r²SCAN gives the TiV<sub>5</sub>W<sub>6</sub>(001) surface (Immm) (6.5 Å film) a surface energy σ of 3.18 J/m².
r²SCAN predicts that a manganese-for-silicon substitution in chalcopyrite ZnSiAs<sub>2</sub> (I-42d) (1 in 10) has an a of 5.591 Å, a length of lattice vector c of 11.03 Å, a doped-site bond distance d<sub>avg</sub>, averaged over the 4 nearest neighbours of 2.430 Å and a volume change per atom of 0.444 %.
r²SCAN predicts that Ba2Rh (P-3m1) has a formation energy of -0.19 eV per atom.
r²SCAN gives the BeCdO<sub>2</sub>(110) surface (I-42d) (6.5 Å film) a theoretical band gap of 2.19 eV.
GGA-PBEsol gives a bromine-for-selenium substitution in RbAg<sub>3</sub>Se<sub>2</sub> (P-3m1) (1 in 12) a theoretical largest energy gap near the Fermi level of 0.859 eV and a theoretical HOMO-LUMO energy gap ΔE<sub>HL</sub> of 0.065 eV.
r²SCAN predicts that neutral antisite titanium on the ruthenium sublattice (next to 1 Nb and 7 Ti) in Ti<sub>5</sub>NbRu<sub>6</sub> (Immm) (24-atom cell) has an average outward movement of the atoms coordinating the defect site of 0.020 Å and a largest displacement magnitude among host-lattice atoms of 0.033 Å.
r2SCAN+D3(BJ)-ATM gives SrCaTi2F12 (R-3m) a one-third of the trace of the high-frequency dielectric tensor of 2.555, a long-wavelength refractive index n<sub>∞</sub> averaged over polarisation directions of 1.599 and a birefringence (n<sub>e</sub> − n<sub>o</sub>) of 0.036.
GGA-PBEsol gives a lead-for-magnesium substitution in MgZrRh (P4/nmm) (1 in 18) a substitutional energy of 0.33 eV.